At the HSE level, Ru4TaCN4 in P3m1 (remark: doubtful: it includes the strain energy of another functional's geometry) shows an E_f of 0.45 eV atom⁻¹.
At the GGA-PBEsol level, CdZn4S2Te3 in R3m (+1.6% biaxial strain in the (10-10) plane) shows a total energy per atom referenced to zero strain of 3.877 meV atom⁻¹ and an average in-plane normal stress (+ tensile, − compressive) of 1.506 GPa.
At the GGA-PBEsol level, Cd4Hg2SeTe5 in P3m1 shows a B_0 of 43 GPa.
At the r²SCAN level, Zn3CdSeTe3 in R3m (at 2 GPa) shows an average volume per atom of 27.6 A^3/atom.